Formula; System; Method; Remark; Result
(0001)-oriented Ru with a (2×2) superstructure of hcp-bound O (one O per four surface Ru atoms); "MoCl5 adsorbed on a full inhibitor layer of aniline (bound by aniline → C6H6N* + ½ H2; 4.0 per nm²), A = 1.76 nm² per cell"; transition-state theory on rev-vdW-DF2//r2SCAN+rVV10; "not checked against measurements; each molecule is taken to wait as the bound ion; the adsorbed precursor is ionized, so this holds only at about one per cell; with estimated vibrations"; "Arrhenius E_des for intact molecular desorption at 400 °C 1.15 eV; log10 k_des (k_des in s⁻¹) for desorption of the intact molecule at 250 °C 5.8; log10 k_des (k_des in s⁻¹) for desorption of the intact molecule at 400 °C 8.3; log10 k_des (k_des in s⁻¹) for desorption of the intact molecule at 550 °C 9.8"
amorphous TiO₂ film surface with an areal OH density of 4.1/nm²; Mo(C6H6)2 adsorbed, A = 1.46 nm² per cell; r2SCAN+rVV10; "an electron probably moves on adsorption; one patch of a glass that a learned potential made; the adsorbed molecule is an ion"; "shortest adsorbate–surface Mo–H distance (Mo of the adsorbate, H of the surface) 2.95 Å; net QTAIM (Bader) charge of the adsorbed species 0.54 e"
Si(100)-(2×1), with one H on each dimer atom, carrying the product of RuO4 → RuO3* + O* (with further changes of bonds, opening one of the surface's Si-Si bonds, with one of its O inserted into a bond of the surface); H2 adsorbed, A = 1.18 nm² per cell; rev-vdW-DF2//r2SCAN+rVV10; "not checked against measurements; the precursor's own reaction is doubtful; the reference surface relaxed to a lower form"; molecular adsorption energy, E(surface + molecule) − E(surface) − E(molecule) -0.07 eV
dried a-SiO₂ with strained, exposed Si sites and 1.4 free OH/nm²; "tricarbonyl(trimethylenemethane)ruthenium adsorbed on a full inhibitor layer of (dimethylamino)trimethylsilane (bound by SiMe3(NMe2) → SiC3H9* + C2H6N*; 0.7 per nm²), surface cell area 1.45 nm², p = 10 Pa"; transition-state theory on optB88-vdW//r2SCAN+rVV10; "not checked against measurements; one patch of a glass that a learned potential made; the slab has a lower form; with estimated vibrations"; log₁₀ of the equilibrium fractional surface coverage of the undissociated molecule at 250 °C, reactions excluded -5.4